Zr<sub>3</sub>RhCu<sub>2</sub>Al<sub>3</sub> (space group P-62m) by BLYP (remark: doubtful: it includes the strain energy of another functional's geometry) => formation energy per atom -0.58 eV/atom